Crystal & Space group & Functional & Result \\
\hline
NaCaPS4 & #11 & DFT (r2SCAN) & electron effective mass m* 0.91 m₀ \\
KCaHoBr6 & #163 & r2SCAN+rVV10 & electron density-of-states effective mass 6.3 m₀; effective density of states at the conduction band edge at 300 K 3.9e+20 per cm³; energy separation to the next conduction band 0.00 eV; hole mass 3.4 m₀; mdh* 8.5 m₀; valence band effective density of states Nv at 300 K 6.2e+20 per cm³ \\